compound  symmetry  method  result
Li2MgSiSe4  P-42c  r2SCAN+rVV10  net magnetic moment 0.0 μB per atom
tetragonal CsBeAlAs2  I-4m2  r2SCAN+rVV10  density 4.42 g/cm³; cohesive energy 3.53 eV/atom
tetragonal Mg4Fe2TiO8  I4/mmm  HSE06 hybrid DFT  net magnetic moment 0.0 μB per atom
pseudobrookite-type Ti3O5  -  r2SCAN meta-GGA  net magnetic moment 0.2 μB per atom
Li3B2Cl9  P21  r2SCAN+rVV10  calculated band gap 4.7 eV
triclinic C6S8  P-1  r2SCAN+D4  net magnetic moment 0.0 μB per atom
trigonal Gd2GeBr2  P-3m1  r2SCAN+rVV10  largest atomic moment 7.04 μB; magnetisation 0.00 T; lead of parallel spins over the best other order -14 meV per magnetic atom
rhombohedral IrReO6  R-3  r2SCAN meta-GGA  formation energy -1.2 eV per atom
CsFeF6  R-3  r2SCAN+U  mean voltage with Li down to 1.5 V 3.88 V; capacity for Li down to 1.5 V 443 mAh/g; change of volume with Li down to 1.5 V 10 %
orthorhombic Gd2O3  Pnma  DFT (PBE)  largest atomic moment 6.77 μB; magnetisation 0.00 T; lead of parallel spins over the best other order -8 meV per magnetic atom
rhombohedral ordered RbLuTe0.5S1.5  R3m  r2SCAN+rVV10  net magnetic moment 0.0 μB per atom
monoclinic PbU2O4F4  C2/m  r2SCAN+rVV10  bulk modulus 86 GPa